Q: What does HSE06 give for Cs2BaPb2Te4 (C2/m)?
A: The shortest Ba–X distance (X in the first shell) is 3.471 angstrom and the distance from barium to the furthest atom in its first coordination sphere is 3.500 angstrom.

Q: What does HSE06 give for BaSb3 (P21/c)?
A: The shortest Ba–X distance (X in the first shell) is 3.599 angstrom and the distance from barium to the furthest atom in its first coordination sphere is 3.877 angstrom.